crystal & system & theory & remark & result \\
\hline
α-cristobalite SiO$_{2}$(101) with single silanols (one OH per surface Si) at 4.9 per nm² & reaction O-VOCl2* + H2O + H2O → O-VOCl(OH)* + HCl + H2O (co-reactant's ligand exchange; following O-H* + VOCl3 → O-VOCl2* + HCl; the grafted V is bonded to one O of the surface), 1.63 nm² supercell & rev-vdW-DF2//r2SCAN+rVV10 & r2SCAN+rVV10 missed its lab check on barriers & activation barrier from the adsorbed state 0.56 eV; saddle-point energy relative to the separated reactants -0.55 eV; reverse barrier from the adsorbed products 0.06 eV; overall activation energy, largest rise from any state to a later one, with desorption included 1.17 eV \\
H-passivated Ge(100)-(2×1), each dimer atom bonded to one H & reaction Ge-H* + MgCp2 → Ge-C5H5* + MgH(C5H5) (ligand's swap with surface hydrogen), 1.28 nm² supercell & HSE06-D3(BJ)//r2SCAN+rVV10 & not checked against measurements; no saddle was found & activation barrier from the adsorbed state 1.82 eV; overall activation energy, largest rise from any state to a later one, with desorption included 1.82 eV \\